Q: What does HSE06-D3(BJ)//r2SCAN+rVV10 give for the etch step *Al + *NH + HCl(g) + H2O(g) → *Al-Cl + *NH-H + H2O(g) (HCl splitting its H-Cl bond over Al and NH, with H2O as the proton's relay) on OH- and H-covered (10-10) face of AlN (one OH on each topmost aluminum, one H on each topmost nitrogen) (simulation box with 0.93 nm² in-plane area) (remark: the saddle covers only a later part of the step; the surface is metastable, as it has a lower form)?
A: The calculated thin-slab bandgap (transition state, surface states included) is 5.47 eV.

Q: What does HSE06-D3(BJ)//r2SCAN+rVV10 give for the etch step F2(g) → F (on the site's neighbour Si) + F (on the site's own Si), with the surface's Si-Si parted (the first reaction of F2 near the Si-Si dimer bond of (*Si)2(*SiH)SiH; doped with As; As in place of a subsurface Si, two bonds from the site) on Si(100)-(2×1), with one H on each dimer atom (1.18 nm² cell) (remark: a state is metallic, and so sensitive to the k-mesh; for very heavy doping, and the dopant's effect is uncertain by about 0.1 eV; its electronic state is in doubt; its k-points omit Γ, so the gap may be too wide)?
A: The calculated band gap of the thin slab with adsorbed products, including surface states is 0.12 eV.

Task: estimate the HSE06-D3(BJ)//r2SCAN+rVV10 result for the reaction O-W(NtBu)2(NMe2)* + H → O-W(NtBu)2(NMeCH2)* + H2 (hydrogen abstraction by a radical; following O-H* + W(NtBu)2(NMe2)2 → O-W(NtBu)2(NMe2)* + HNMe2; the grafted W is bonded to one O of the surface) on α-cristobalite SiO2(101) at a hydroxyl coverage of 4.9 nm⁻² (one OH per silanol Si) (simulation box cross-sectional area: 1.63 nm2).
Answer: calculated pre-reaction bandgap of the thin slab with surface states included 5.08 eV, top of the slab's occupied states referenced to vacuum before the step -6.15 eV, lowest unoccupied eigenvalue of the slab prior to the step (E_vac = 0) -1.07 eV, calculated electronic gap of the thin slab model with its surface states in the TS structure 2.82 eV, calculated E_LUMO − E_HOMO of the thin slab after the step (surface states counted, any volatile product removed) 2.20 eV and vacuum-referenced highest occupied level of the reacted slab once any volatile product has desorbed -4.29 eV

Task: estimate the HSE06-D3(BJ)//r2SCAN+rVV10 result for the etch step (*Ge)SiH2Cl + HF(g) → *GeH + SiH2ClF(g) (HF breaking the last Si-Ge back bond) on H-terminated Ge(111) (one H per surface Ge atom) (simulation box with 1.25 nm² in-plane area) (remark: its k-points omit Γ, so the gap may be too wide).
Answer: calculated pre-reaction bandgap of the thin slab with surface states 1.82 eV, highest occupied orbital energy of the initial slab on the absolute vacuum scale -5.01 eV, vacuum-referenced lowest unoccupied eigenvalue of the slab prior to the step -3.19 eV, calculated thin-slab bandgap (transition state, surface states included) 1.83 eV, calculated post-step slab gap (thin slab, incl. surface states, free of gaseous products) 1.82 eV and vacuum-referenced energy of the slab's highest occupied state after reaction and desorption of any volatile product -4.87 eV

Task: estimate the HSE06-D3(BJ)//r2SCAN+rVV10 result for the reaction O-AlCl2* + H2O → O-AlCl(OH)* + HCl (co-reactant's ligand exchange; following O-H* + AlCl3 → O-AlCl2* + HCl; the grafted Al is bonded to one O and one OH of the surface) on amorphous HfO2 surface with 6.7 OH groups per square nanometer (simulation box cross-sectional area: 1.19 nm2) (remark: one patch of a glass that a learned potential made).
Answer: calculated pre-reaction bandgap of the thin slab with surface states included 5.34 eV, top of the slab's occupied states referenced to vacuum before the step -7.33 eV, lowest unoccupied eigenvalue of the slab prior to the step (E_vac = 0) -1.99 eV, calculated E_LUMO − E_HOMO of the thin slab after the step (surface states counted, any volatile product removed) 5.33 eV, vacuum-referenced highest occupied level of the reacted slab once any volatile product has desorbed -6.88 eV and E_LUMO of the reacted slab vs. vacuum (any gas-phase product removed) -1.55 eV

Q: What does r2SCAN+rVV10 give for the etch step (*N)2Si(OH)2 + H2O(g) → (*N)Si(OH)3 + *NH (H2O breaking the Si-N back bond; once the site has reacted with 1 H2O; the site also has a dative bond to *NH2) on β-Si3N4(0001) with OH and NH coverages of 6.0 and 6.0 nm⁻² (simulation box with 1.50 nm² in-plane area) (remark: one edge is a state of the slab's back; the surface is metastable, as it has a lower form)?
A: The calculated pre-reaction bandgap of the thin slab with surface states is 4.61 eV and the calculated thin-slab bandgap (transition state, surface states included) is 4.59 eV.

Q: What does HSE06-D3(BJ)//r2SCAN+rVV10 give for the reaction O-H* + GeBr4 → O-GeBr3* + HBr (first ligand exchange) on α-Al2O3(0001) bearing 15.3 bridging OH per nm² (hydroxylated) (simulation box cross-sectional area: 1.37 nm2)?
A: The calculated pre-reaction bandgap of the thin slab with surface states included is 5.66 eV, the top of the slab's occupied states referenced to vacuum before the step is -6.32 eV, the lowest unoccupied eigenvalue of the slab prior to the step (E_vac = 0) is -0.67 eV, the calculated E_LUMO − E_HOMO of the thin slab after the step (surface states counted, any volatile product removed) is 3.93 eV, the vacuum-referenced highest occupied level of the reacted slab once any volatile product has desorbed is -6.86 eV and the E_LUMO of the reacted slab vs. vacuum (any gas-phase product removed) is -2.93 eV.